r2SCAN-D4//ωB97X-D3(BJ) gives the gas-phase dissociation MoO2Cl(OtBu) → MoO2Cl + OtBu (remark: not checked against measurements) a bond dissociation energy at 0 K of 4.38 eV.

ωB97M-V//ωB97X-D3(BJ) gives the reaction PF$_{2}$Cl(g) → PF$_{2}$(g) + Cl(g) (remark: not checked against measurements) a bond dissociation energy at 0 K of 3.75 eV.